{"compound": "conversion of surface-bound BH3 to surface-bound BH2 and one H adatom on Rh(211) with acac preadsorbed at an areal density of 1.7 nm⁻²", "system": "1.78 nm² cell, acac: acetylacetonate", "method": "harmonic transition-state theory on optB88-vdW//rev-vdW-DF2", "remark": "the same calculation in rev-vdW-DF2 missed its lab check on clean surfaces' barriers; any barrier to entering the layer is left out", "log10 of the unblocked reaction probability per gas-surface encounter at 300 °C (no blocking by the layer)": 0.0}
{"compound": "reaction Mo(CH2CHCH2)Cp(CO)2* → Mo(CH2CHCH)Cp(CO)2* + H* on Mo(110) precovered with 9.1 CO per nm²", "system": "slab cell with a surface area of 1.75 nm²", "method": "harmonic transition-state theory on r2SCAN+rVV10//rev-vdW-DF2", "remark": "the same calculation in rev-vdW-DF2 missed its lab check on clean surfaces' barriers; any barrier to entering the layer is left out; may be too fast, as any rise to the separated fragments isn't counted", "log10 of the unblocked reaction probability per gas-surface encounter at 300 °C (no blocking by the layer)": 0.0}
{"compound": "reaction Ru(cymene)(chd)* → Ru(chd)* + cymene* on Ru(0001) precovered with 5.0 O per nm²", "system": "1.59 nm² cell, chd: 1,3-cyclohexadiene, cymene: p-cymene", "method": "harmonic transition-state theory on RPBE//rev-vdW-DF2", "remark": "any barrier to entering the layer is left out; DFT didn't follow the whole path; may be too fast, as any rise to the separated fragments isn't counted", "log10 of the unblocked reaction probability per gas-surface encounter at 300 °C (no blocking by the layer)": -28.4}
{"compound": "reaction Ir(C2H4)2(acac)* → Ir(CH3C(O)CC(CH3)O)(C2H4)2* + H* on Ir(211) precovered with 2.2 Si per nm²", "system": "1.82 nm² cell, acac: acetylacetonate", "method": "harmonic transition-state theory on optB88-vdW//rev-vdW-DF2", "remark": "the same calculation in rev-vdW-DF2 missed its lab check on clean surfaces' barriers; may be too fast, as any rise to the separated fragments isn't counted", "log10 γ at 300 °C, γ = reaction probability per gas-surface collision": 0.0}